First-principles data

| crystal | symmetry | system | functional | remark | result |
|---|---|---|---|---|---|
| bare RuAl(110) | - | O atom (bonded to C, and to 2 Al and Ru of the surface) of intact adsorbed acetone, coverage 1.00 per nm² | r2SCAN ΔSCF on r2SCAN+rVV10 geometries | its lab check passed, but had no case like this | oxygen 1s electron binding energy below the Fermi level after calibration against a single experimental peak 531.75 eV |
| WC | P-6m2, no. 187 | WC structure, under uniaxial tensile stress along [2-1-10] | DFT (PBEsol) | - | true tensile stress σ at ε = 30% 60.3 GPa |